First-principles data

Formula & Space group & Case & Method & Remark & Top optical phonon [cm-1] \\
\hline
BeGaAlTe$_4$ & I$\bar{4}$, tetragonal & (001) plane strained biaxially by +1.6% & PBEsol & without LO-TO splitting & 454 \\
Cd$_2$Hg$_5$Te$_7$ & R3m, rhombohedral & - & Stillinger-Weber (force field) & without LO-TO splitting & 198 \\